First-principles data

zinc blende GaN with In on 41.7% of the cation sites, stress-free, one quasi-random Ga28In20N48 cell / r2SCAN meta-GGA (remark: the same calculation in HSE06 missed its lab check) / calculated band gap (counting any defect levels): 0.94 eV
atomic H adsorbed on Si0.5Ge0.5(100)-(2×1), with one H on each dimer atom, adsorbate density 0.82 nm^-2 / r²SCAN+rVV10 (remark: one random arrangement of the alloy; a bond of the surface opens) / shortest bond from adsorbate H to surface Si: 1.49 Å
SiH-covered Si-terminated Mo3Si(110), supercell area of 1.35 nm² / optB88-vdW//rev-vdW-DF2 (remark: not checked against measurements; at best metastable in rev-vdW-DF2) / mean formation energy per adsorbate (14.8 per nm², against SiH4(g) and H2(g)): 0.00 eV
gaseous SnH2(C2H4), name: (ethylene)dihydridotin / binary-encounter-Bethe (BEB) theory on Hartree-Fock orbitals with an ωB97M-V threshold (remark: not checked against measurements) / total electron-impact ionization cross section at 70 eV: 10.6 Å² / total electron-impact ionization cross section at 100 eV: 9.78 Å² / total electron-impact ionization cross section at 200 eV: 7.25 Å² / total electron-impact ionization cross section at 500 eV: 4.05 Å² / total electron-impact ionization cross section at 1000 eV: 2.41 Å²
ionization of the monoanion [BF3(OH)]⁻ to the dianion [BOF3]²⁻ and H⁺ in aqueous media / ωB97M-V/SMD//B3LYP-D4 with no outer waters and a literature proton hydration energy (remark: this method missed its lab check; the method's mean absolute error on like measurements is 4.1 log units) / pKa at 25 °C: 26.2 / standard Gibbs energy of reaction at 25 °C: 149.5 kJ/mol
RuAl (space group Pm-3m), Mn on Al's site at the top of the slip by [001] on (110) / PBEsol on r²SCAN geometries (remark: not checked against measurements; the reference site may not be converged; the straight path's top, though a path that relaxes sideways is lower) / segregation energy (on the site nearest the fault plane, negative if bound): 0.695 eV / segregation energy (on the lowest site near the fault, negative if bound): -0.007 eV
AlAs, Ta substitutional on Al, neutral charge state, spin moment 2 μB, defect density 1×10²⁰ cm⁻³ / PBEsol (partly with r²SCAN force constants) + T-matrix and Boltzmann transport (remark: the same calculation in r2SCAN missed its lab check; leaves out scattering by the defect's spin or reorientation) / mean phonon-defect scattering rate (0.5 THz): 0.12 ns⁻¹ / mean phonon-defect scattering rate (1 THz): 3.5 ns⁻¹ / mean phonon-defect scattering rate (1.5 THz): 120 ns⁻¹ / mean phonon-defect scattering rate (2 THz): 94 ns⁻¹ / mean phonon-defect scattering rate (3 THz): 63 ns⁻¹ / mean phonon-defect scattering rate (4 THz): 52 ns⁻¹
an isolated pair of neutral Al and Tc atoms, lowest electronic state found, relative to the separate atoms / scalar-relativistic CCSD(T) (remark: not checked against measurements) / interaction energy (0.25 Å apart): 6294.5 eV / interaction energy (0.3 Å apart): 4109.3 eV / interaction energy (0.35 Å apart): 2839.0 eV / interaction energy (0.4 Å apart): 2045.2 eV / interaction energy (0.45 Å apart): 1484.6 eV / interaction energy (0.5 Å apart): 1079.8 eV
(0001)-oriented wurtzite AlN between shorted (111)-oriented nickel electrodes, 8 cation planes thick, fcc Ni strained to fit the film, abrupt single-domain model, at the interface that the polarization points away from / r²SCAN+rVV10 (remark: not checked against measurements) / areal density of contacts from the film's N to the electrode's Ni: 21.0 per nm² / shortest length of contacts from the film's N to the electrode's Ni: 1.93 Å / mean length of contacts from the film's N to the electrode's Ni: 2.13 Å / areal density of contacts from the film's Al to the electrode's Ni: 18.0 per nm² / shortest length of contacts from the film's Al to the electrode's Ni: 2.61 Å / mean length of contacts from the film's Al to the electrode's Ni: 2.70 Å
GaN, N self-interstitial complexed with an Al substitutional on Ga, charge +2, spin 1/2, about C1 symmetry, nucleus: N with 4 Ga at 1.88 to 1.95 Å, 3.84 Å from the atom with the most spin / r²SCAN on HSE06 geometries (remark: in a test radical the isotropic part was over 25% off the all-electron value) / isotropic ¹⁴N hyperfine coupling a: 7.06 MHz / axial ¹⁴N hyperfine coupling b (A∥ = a + 2b): 1.81 MHz
amorphous TiO2, reaction Ti-O + H2 → Ti-H + H-O of one molecule with one Ti-O bond, at one 1.87 Å bond picked for a low transition state, with the attacked Ti bonded to 5 O, and the leaving O to 3 Ti at angles of 101° and 124° to the bond / rev-vdW-DF2 on r²SCAN+rVV10 geometries (remark: barely checked against measurements; a learned potential made the glass; other bonds change too; probably about 0.2 eV too low, to judge by coupled cluster on molecules; the search is unsure in glasses with a metal; reducing the cations instead may be far more favourable; the attacked bond doesn't fully break) / transition-state energy (relative to the free gas and the empty glass): 1.20 eV
gas-phase dissociation GeH3(SiMe3) → GeH3 + SiMe3 / r²SCAN-D4//ωB97X-D3(BJ) (remark: not checked against measurements) / bond dissociation energy at 0 K: 3.05 eV
the reaction cyclo[CH2CH2CH2CH2CH2CH]* → cyclo[CH2CH2CH2CH2CHCH]* + H* on Ru(10-15) / harmonic transition-state theory on optB88-vdW//rev-vdW-DF2 (remark: the same calculation in rev-vdW-DF2 missed its lab check on barriers) / log10 of the forward rate constant in s⁻¹ (200 °C): 12.5 / log10 of the forward rate constant in s⁻¹ (300 °C): 12.7 / log10 of the forward rate constant in s⁻¹ (400 °C): 12.8 / log10 of the backward rate constant in s⁻¹ (300 °C, per site at unit coverages): 6.4
one oxygen atom per cell adsorbed on CsCl-type NiAl(110), surface cell area 93 Å² / r2SCAN meta-GGA / mean Al-O bond length between added atoms and the substrate: 1.80 Å / mean Ni-O bond length between added atoms and the substrate: 1.96 Å
rutile-phase TiO2 containing 3 Ga and 3 Ta in place of Ti atoms per 8 formula units, one SQS supercell, lattice relaxed at 0 GPa, space group Imm2, axes as in ideal rutile with a ≤ b / DFT-LDA (remark: not checked against measurements; undoped rutile TiO2 comes out much too soft; includes local shifts around the defects) / mean polar displacement of Ti along a: 0.000 Å / mean polar displacement of Ti along b: 0.000 Å / mean polar displacement of Ti along c: 0.114 Å / ionic polarization from formal charges: 4.2 μC/cm²
Ca2Pd3Sb4 (space group I4/mmm) / r2SCAN meta-GGA / lattice constant a: 4.495 Å / lattice constant c: 41.898 Å
amorphous In2O3 (a-In2O3), 72 In atoms, undefected host, quenched structure no. 4 / r2SCAN meta-GGA (remark: not checked against measurements; a learned potential made the glass) / standard deviation over atoms of the initial-state In 1s shift: 0.25 eV / lowest initial-state In 1s binding-energy shift (relative to their mean): -0.61 eV / highest initial-state In 1s binding-energy shift (relative to their mean): 0.58 eV
unsupported 8-cation-layer (110) slab cleaved from ferroelectric o-HfO2 (Pca21), P ∥ c, 3 × (O → 2 F) per face, 36 Å² cell / r²SCAN+rVV10 (remark: not checked against measurements; it may have no barrier to the lower form; only metastable) / mean bond length of F bound to 1 cation (at the surface): 1.88 Å / mean Bader charge of F bound to 1 cation (at the surface): -0.65 e / mean bond length of F bound to 2 cations (at the surface): 2.13 Å / mean Bader charge of F bound to 2 cations (at the surface): -0.75 e / mean bond length of F bound to 3 cations (at the surface): 2.25 Å / mean Bader charge of F bound to 3 cations (at the surface): -0.76 e
gaseous TaCl5(NH3), name: amminepentachlorotantalum / ωB97X-D3(BJ) / zero-point energy: 1.257 eV
polar orthorhombic (Pca2_1) ZrO2, La on 6.25% of cation sites, Y on 6.25% of cation sites, compensating O vacancies on 3.12% of O sites, no applied stress, one SQS realization with cell contents Zr28La2Y2O62 / r²SCAN+rVV10 (remark: the polar phase is strongly distorted) / density: 5.956 g/cm³ / effective polar phonon frequency: 257 cm-1
the reaction cyclo[C(CHCH)CCHCHCH]* → cyclo[C(CCH)CCHCHCH]* + H* on Ir(211) / RPBE//rev-vdW-DF2 / activation barrier from the adsorbed reactant: 0.71 eV
Ni3C (space group R-3c) / r²SCAN+rVV10//rev-vdW-DF2 (remark: not checked against measurements) / harmonic free energy of formation at 200 °C: 0.048 eV/atom / harmonic free energy of formation at 300 °C: 0.045 eV/atom / harmonic free energy of formation at 400 °C: 0.042 eV/atom
bare TiN(100) surface, (cyclopentadienyl)indium adsorbed, surface cell area 1.16 nm² / r²SCAN+rVV10 (remark: its electronic state is in doubt) / shortest distance from the molecule's C to the surface's Ti: 2.96 Å / net Bader charge of the adsorbed molecule: -0.02 e
gas-phase reaction e + MoCl → Cl⁺ + Mo + 2e / PBE0-D3(BJ)//ωB97X-D3(BJ) (remark: not checked against measurements) / thermochemical threshold energy at 0 K: 16.72 eV
amorphous InGaO_x (In/Ga = 1/1), Ga atom (bonded to 5 O; 2.70 Å from the defect) at interstitial H (charge -1; as a hydroxyl; nearest metals Ga at 2.4 Å, Ga at 2.5 Å, In at 2.7 Å, In at 2.7 Å and Ga at 2.7 Å) / HSE06 on r²SCAN geometries (remark: such values missed their lab check; a learned potential made the glass; metals trap two of the electrons, and in HSE06 such forms are almost never as stable as charge +1; includes a lasting rearrangement of the glass) / quadrupole coupling C_Q of ⁷¹Ga: -15.4 MHz
amorphous InZnO_x (In/Zn = 1/1), Zn atom (neighbours O at 1.93, 1.95 and 2.06 Å; H at 1.71 Å; nearest metal Zn at 2.97 Å; 1.71 Å from the defect) at an O vacancy holding one H (charge -1; as H on metal; the missing O was bonded to 1 In and 3 Zn; nearest metals Zn at 1.8 Å, Zn at 2.1 Å, In at 2.2 Å, Zn at 2.4 Å and Zn at 3.3 Å) / r2SCAN meta-GGA (remark: such values missed their lab check; a learned potential made the glass; it may ionize in a larger cell; metals trap two of the electrons, and in HSE06 such forms are almost never as stable as charge +1) / quadrupole coupling C_Q of ⁶⁷Zn: -17.3 MHz / field-gradient asymmetry η: 0.83
gas-phase ion-pair formation e⁻ + SiPhF2 → SiPhF⁺ + F⁻ + e⁻ / ωB97M-V//ωB97X-D3(BJ) (remark: not checked against measurements) / thermochemical threshold energy at 0 K: 9.96 eV
hydrogen-terminated germanium (110) with one Ge-H bond per top-layer atom, etch step (*Ge)(*GeH)2GeH + HF(g) + H2O(g) → (*Ge)(*GeH)GeHF + *GeH2 + H2O(g) (HF breaking the Ge-Ge chain bond, with H2O as the proton's relay), cell area 1.36 nm² / r²SCAN+rVV10 / change in the cell's outward dipole (at the transition state, from the surface before the step): 0.15 e Å / Hirshfeld charge of the reacting F atom (at the transition state): -0.19 e / Hirshfeld charge of the reacting O atom (at the transition state): -0.12 e / change in the cell's outward dipole (after the step, with any gaseous product gone, from the surface before the step): -0.13 e Å
HfO2/GaAs(110), Hf atom (bonded to 6 O at 2.03 to 2.13 Å; 4.1 Å into the amorphous HfO2 from the interface) in a stack / HSE06 ΔSCF (remark: atoms' shifts narrowly missed their lab check; one small model of the interface; the frozen core made Hf's shifts 21% too large in test molecules) / core-level Hf 4f binding-energy shift (relative to the mean line inside the amorphous HfO2): -0.31 eV
amorphous indium gallium zinc oxide with an atomic ratio of In:Ga:Zn = 2:1:1, O atom (bonded to 2 In, 1 Ga and 1 Zn; 2.59 Å from the defect) at an O vacancy holding two H (charge 0; as two H on metals; the missing O was bonded to 2 In and 2 Zn; nearest metals Zn at 2.0 Å, In at 2.1 Å, In at 2.2 Å, Zn at 2.5 Å and Zn at 3.4 Å) / r2SCAN meta-GGA (remark: not checked against measurements; a learned potential made the glass; with the core hole its sign may differ) / initial-state O 1s binding-energy shift (relative to its element's mean in the defect-free film): 0.16 eV / initial-state O 1s binding-energy shift (relative to the same atom without the defect): -0.22 eV
C at the Σ9 (221)[1-10] symmetric tilt grain boundary in fcc Cu, substituting for Cu on the boundary plane, one solute atom per 0.77 nm² / r2SCAN meta-GGA (remark: this method missed its lab check) / segregation energy from an interstitial site in bulk Cu (negative if bound): -0.06 eV
amorphous In-Ga-Zn oxide (In:Ga:Zn = 5:1:6), O atom (bonded to 1 In and 3 Zn; 3.01 Å from the defect) at interstitial H (charge -1; as a hydroxyl; nearest metals Zn at 2.3 Å, Zn at 2.4 Å, Zn at 2.8 Å, Zn at 2.8 Å and In at 2.8 Å) / LAK on r²SCAN geometries (remark: such values missed their lab check; a learned potential made the glass; it may ionize in a larger cell; metals trap two of the electrons, and in HSE06 such forms are almost never as stable as charge +1; includes a lasting rearrangement of the glass; the sign means little, as η is near 1) / quadrupole coupling C_Q of ¹⁷O: -2.60 MHz